{"formula": "bilayer of α-In2Se3-type Al2Se3 (fourfold side down) on α-In2Se3-type Al2Se3 (fourfold side up) in AcBbA AbBcA stacking", "case": "anion positions in capital letters, lowest atomic plane first", "xc": "HSE06-D3(BJ) on r2SCAN+rVV10 geometries", "remark": "not checked against measurements; sensitive to the layer spacing, which this method didn't relax", "total energy with respect to the AcBbA BcCaB configuration [meV per unit cell]": 100.91}